Calculated properties

Measurements on Ta0.5Hf0.5C (alloy, rock salt, Fm-3m) find a density of 13.6 g/cm³ (X-ray diffraction).
Task: estimate the GGA-PBE result for TaHfC₂ (space group P3̄m1).
Answer: density 12.70 g/cm³, mean distance to the nearest neighbour 2.306 Å, lattice constant a 3.205 Å, lattice constant c 5.635 Å and mean distance from the Hf site to its 6 nearest neighbours 2.366 Å

Q: What does GGA-PBE give for Cd₄S₃Se (space group P3m1)?
A: The density is 4.804 g/cm³, the mean distance to the nearest neighbour is 2.582 Å, the lattice constant a is 4.242 Å, the lattice constant c is 13.86 Å and the mean distance from the Cd site to its 4 nearest neighbours is 2.599 Å.

Q: What does rev-vdW-DF2 give for CdCrO2 (space group P4/mmm) (remark: not the ground state)?
A: The density is 6.719 g/cm³, the mean distance to the nearest neighbour is 2.088 Å, the lattice constant a is 3.889 Å, the lattice constant c is 3.210 Å and the mean distance from the Cr site to its 4 nearest neighbours is 1.944 Å.

Task: estimate the r²SCAN result for Ge₃SnTe₄ (space group P4/mmm).
Answer: density 6.259 g/cm³, mean distance to the nearest neighbour 2.981 Å, lattice constant a 4.303 Å, lattice constant c 12.14 Å and mean distance from the Ge site to its 6 nearest neighbours 3.030 Å

Q: What does GGA-PBE give for TiZr₂S₆ (space group Immm)?
A: The density is 3.989 g/cm³, the mean distance to the nearest neighbour is 2.593 Å, the lattice constant a is 4.614 Å, the lattice constant b is 6.214 Å, the lattice constant c is 12.28 Å and the mean distance from the S site to its 10 nearest neighbours is 2.929 Å.

When unstrained Co9S8 (pentlandite, Fm-3m) is measured, the density is 5.34 g/cm³ (X-ray cell).
Q: What does r²SCAN give for pentlandite nonacobalt octasulfide (-1% [001] uniaxial strain)?
A: The density is 5.725 g/cm³, the mean distance to the nearest neighbour is 2.123 Å, the shortest distance from Co to its first shell of neighbours is 2.076 Å, the longest distance from Co to its first shell of neighbours is 2.458 Å and the mean transverse strain is 0.275 %.

As measured, BAs (F-43m) has a density of 5.22 g/cm³.
Task: estimate the rev-vdW-DF2 result for boron monoarsenide (space group Fmm2).
Answer: density 3.781 g/cm³, mean distance to the nearest neighbour 1.955 Å, lattice constant a 3.393 Å, lattice constant b 7.576 Å, lattice constant c 5.859 Å and mean distance from the As site to its 3 nearest neighbours 1.956 Å

Task: estimate the r²SCAN result for MgCd₂ZnO₄ (space group R3m).
Answer: density 5.603 g/cm³, mean distance to the nearest neighbour 2.021 Å, lattice constant a 3.373 Å, lattice constant c 34.16 Å and mean distance from the O site to its 4 nearest neighbours 2.095 Å

Q: What does DFT-LDA give for NbSiC₂ (space group P6₃mc)?
A: The density is 5.051 g/cm³, the mean distance to the nearest neighbour is 1.941 Å, the lattice constant a is 3.163 Å, the lattice constant c is 11.01 Å and the mean distance from the Nb site to its 4 nearest neighbours is 2.062 Å.

Task: estimate the GGA-PBEsol result for AuNi₂Sn (space group P6̄m2).
Answer: density 11.15 g/cm³, mean distance to the nearest neighbour 2.513 Å, lattice constant a 3.883 Å, lattice constant c 4.941 Å and mean distance from the Ni site to its 8 nearest neighbours 2.537 Å

Q: What does GGA-PBEsol give for BScN₂ (space group P4̄m2)?
A: The density is 3.642 g/cm³, the mean distance to the nearest neighbour is 1.767 Å, the lattice constant a is 2.911 Å, the lattice constant c is 4.509 Å and the mean distance from the B site to its 4 nearest neighbours is 1.680 Å.

Task: estimate the GGA-PBE result for Cs₃Ag₂Cl₅ (space group P4/mmm).
Answer: density 4.470 g/cm³, mean distance to the nearest neighbour 3.310 Å, lattice constant a 3.841 Å, lattice constant c 19.93 Å and mean distance from the Ag site to its 8 nearest neighbours 3.187 Å

Task: estimate the GGA-PBEsol result for KAuCl₂ (space group Amm2).
Answer: density 5.084 g/cm³, mean distance to the nearest neighbour 2.680 Å, lattice constant a 3.868 Å, lattice constant b 3.784 Å, lattice constant c 13.70 Å and mean distance from the K site to its 6 nearest neighbours 3.046 Å

Q: What does GGA-PBEsol give for TaVS5 (space group P2/m)?
A: The density is 4.742 g/cm³, the mean distance to the nearest neighbour is 2.274 Å, the lattice constant a is 4.406 Å, the lattice constant b is 4.641 Å, the lattice constant c is 13.43 Å and the β of the conventional cell is 90.37 °.

Q: What does GGA-PBEsol give for Hf₃Nb₂Cr₃N₈ (space group Pm)?
A: The density is 10.15 g/cm³, the mean distance to the nearest neighbour is 2.114 Å, the lattice constant a is 5.439 Å, the lattice constant b is 3.093 Å, the lattice constant c is 9.799 Å and the β of the conventional cell is 100.9 °.

Task: estimate the GGA-PBEsol result for cubic RbPbBr3 (space group Pm-3m).
Answer: density 4.365 g/cm³, mean distance to the nearest neighbour 3.180 Å, lattice constant a 5.873 Å and mean distance from the Rb site to its 12 nearest neighbours 4.152 Å